Within r²SCAN-D4//ωB97X-D3(BJ), the gas-phase ligand exchange ZnCl2 + Al(C2H5)3 → Zn(C2H5)Cl + Al(C2H5)2Cl (remark: not checked against measurements) is found to have a ΔH of reaction at 298 K of -54.2 kJ/mol.

Within ωB97M-V//ωB97X-D3(BJ), the gas-phase silylation Ni(acac)2 + SiH4 → Ni(SiH3)(acac) + Hacac (Hacac: acetylacetone (enol), acac: acetylacetonate) (remark: not checked against measurements; a ground state's spin is unsure) is found to have a ΔH of reaction at 298 K of 151.0 kJ/mol, a Gibbs free energy change for the reaction at 100 °C and 1 bar of 131.3 kJ/mol, a Gibbs free energy change for the reaction at 200 °C and 1 bar of 125.9 kJ/mol, a Gibbs free energy change for the reaction at 300 °C and 1 bar of 120.5 kJ/mol and a Gibbs free energy change for the reaction at 400 °C and 1 bar of 115.1 kJ/mol.

Within ωB97M-V//PBE0-D3(BJ), the gas-phase reaction AlMe2(NEtMe) → AlMe2(NHMe) + C2H4 (remark: not checked against measurements) is found to have an enthalpy change of the reaction at 298 K of 75.3 kJ/mol, a Gibbs energy change on reaction at 298 K and 1 bar of 26 kJ/mol, a Gibbs energy change on reaction at 500 K and 1 bar of -10 kJ/mol and a Gibbs energy change on reaction at 700 K and 1 bar of -45 kJ/mol.

the gas-phase reaction AlH2Cp → AlH + CpH was studied in r²SCAN+rVV10//PBE0-D3(BJ) (remark: the same calculation in ωB97M-V missed its lab check), where its molar reaction enthalpy at 298 K equals 231.2 kJ/mol.

vapor-phase CH4 addition to MoO2Br2 producing Mo(CH3O)(OH)Br2 was studied in ωB97M-V//ωB97X-D3(BJ) (remark: not checked against measurements), where its ΔH of reaction at 298 K equals 81.8 kJ/mol, its Gibbs free energy change for the reaction at 100 °C and 1 bar equals 121.0 kJ/mol, its Gibbs free energy change for the reaction at 200 °C and 1 bar equals 132.4 kJ/mol, its Gibbs free energy change for the reaction at 300 °C and 1 bar equals 143.7 kJ/mol and its Gibbs free energy change for the reaction at 400 °C and 1 bar equals 155.0 kJ/mol.

the gas-phase reaction Ir(acac)3 → Ir(acac)2(CH3) + CH3C(O)CHCO (acac: acetylacetonate) was studied in RPBE//PBE0-D3(BJ) (remark: not checked against measurements), where its molar reaction enthalpy at 298 K equals 140.5 kJ/mol.

the gas-phase reaction RhCl(CO)2 + SiH4 → RhH(CO)2 + SiH3Cl was studied in PBE0-D3(BJ) (remark: not checked against measurements), where its enthalpy change of the reaction at 298 K equals 5.2 kJ/mol and its ΔS_rxn at 298 K and 1 bar equals 20 J/(mol K).

Within r²SCAN-D4//PBE0-D3(BJ), the gas-phase reaction SbH2(NiPr2) → SbH + HNiPr2 (remark: not checked against measurements) is found to have an enthalpy change of the reaction at 298 K of 57.9 kJ/mol.

the gas-phase reaction AlMe3 + H2S → AlMe2(SH) + CH4 was studied in ωB97M-V//PBE0-D3(BJ) (remark: not checked against measurements), where its enthalpy change of the reaction at 298 K equals -119.7 kJ/mol, its Gibbs energy change on reaction at 298 K and 1 bar equals -116 kJ/mol, its Gibbs energy change on reaction at 500 K and 1 bar equals -115 kJ/mol and its Gibbs energy change on reaction at 700 K and 1 bar equals -113 kJ/mol.

Within ωB97M(2)//PBE0-D3(BJ), the gas-phase reaction CH2C(OH)CHCO → CH2C(O)CHCO + H (remark: not checked against measurements) is found to have a molar reaction enthalpy at 298 K of 339.6 kJ/mol.

the protonolysis reaction SiCl(CH3)3(g) + HCOOH(g) → SiCl(CH3)2(OCHO)(g) + CH4(g) was studied in PW6B95-D3(BJ)//ωB97X-D3(BJ), where its ΔH of reaction at 298 K equals -99.6 kJ/mol.

Within ωB97M-V//ωB97X-D3(BJ), the gas-phase abstraction MoO2Cl2 + H → MoO2Cl + HCl (remark: this method missed its lab check on transition metals' reaction enthalpies) is found to have a ΔH of reaction at 298 K of -31.5 kJ/mol, a Gibbs free energy change for the reaction at 100 °C and 1 bar of -52.3 kJ/mol, a Gibbs free energy change for the reaction at 200 °C and 1 bar of -57.5 kJ/mol, a Gibbs free energy change for the reaction at 300 °C and 1 bar of -62.3 kJ/mol and a Gibbs free energy change for the reaction at 400 °C and 1 bar of -66.9 kJ/mol.

Within PW6B95-D3(BJ)//ωB97X-D3(BJ), the gas-phase reaction MoO2Br2 + Si(OSiH3)3 → MoOBr2 + Si(O)(OSiH3)3 (second reactant: a molecular model of an E′ centre, which is a threefold Si with an unpaired electron; surface modeled: silica) (remark: not checked against measurements; the pair has a much lower bound form, so the molecule may stay on the site instead) is found to have a ΔH of reaction at 298 K of 82.8 kJ/mol.

Within PBE0-D3(BJ)//ωB97X-D3(BJ), the gas-phase reaction WF6 + Si(OOH)(OSiH3)3 → W(OOSi(OSiH3)3)F5 + HF (second reactant: a molecular model of a hydroperoxide; surface modeled: silica) (remark: not checked against measurements) is found to have a ΔH of reaction at 298 K of 20.5 kJ/mol.

the gas-phase ligand exchange Pt(acac)2 + AlH(CH3)2 → PtH(acac) + Al(acac)(CH3)2 (acac: acetylacetonate) was studied in r²SCAN-D4//ωB97X-D3(BJ) (remark: not checked against measurements), where its ΔH of reaction at 298 K equals -83.2 kJ/mol.

Within PBE0-D3(BJ), the gas-phase reaction CH3CH2CCH → CH3CHCCH + H (remark: not checked against measurements) is found to have a molar reaction enthalpy at 298 K of 346.4 kJ/mol and a ΔS_rxn (298 K, 1 bar) of 126 J/(mol K).

the gas-phase reaction AlHF2 → AlF + HF was studied in CCSD(T)//PBE0-D3(BJ) (remark: the same calculation in ωB97M-V missed its lab check), where its molar reaction enthalpy at 298 K equals 233.8 kJ/mol.

Within r²SCAN-D4//PBE0-D3(BJ), the gas-phase reaction Ta(NEtMe)5 + NH3 → Ta(NH2)(NEtMe)4 + HNEtMe (remark: not checked against measurements) is found to have an enthalpy change of the reaction at 298 K of -8.0 kJ/mol.

the homogeneous gas-phase silylation step ZrCl4 + SiH4 → Zr(SiH3)Cl3 + HCl was studied in PW6B95-D3(BJ)//ωB97X-D3(BJ) (remark: not checked against measurements), where its ΔH of reaction at 298 K equals 196.5 kJ/mol.

the gas-phase reaction Si5H12 + H2O → Si(SiH3)3(OH) + SiH4 was studied in PBE0-D3(BJ) (remark: not checked against measurements), where its enthalpy change of the reaction at 298 K equals -28.6 kJ/mol and its ΔS_rxn at 298 K and 1 bar equals 10 J/(mol K).

Within CCSD(T)//PBE0-D3(BJ), the gas-phase reaction TeH(OH) → Te + H2O (remark: not checked against measurements; spin-orbit coupling is treated only roughly) is found to have an enthalpy change of the reaction at 298 K of 27.3 kJ/mol.

the gas-phase reaction RuCpEt(CO)2 + NH3 → RuCp(NH2)(CO)2 + C2H6 was studied in PBE0-D3(BJ) (remark: not checked against measurements), where its enthalpy change of the reaction at 298 K equals 27.9 kJ/mol and its ΔS_rxn at 298 K and 1 bar equals 12 J/(mol K).

Within r²SCAN-D4//ωB97X-D3(BJ), the gas-phase ligand exchange AlF3 + SiH2Cl2 → AlHF2 + SiHCl2F (remark: not checked against measurements) is found to have a ΔH of reaction at 298 K of 21.5 kJ/mol.

the gas-phase reaction Cu(acac)2 → Cu(acac) + acac (acac: acetylacetonate) was studied in RPBE//PBE0-D3(BJ) (remark: not checked against measurements), where its molar reaction enthalpy at 298 K equals 244.6 kJ/mol.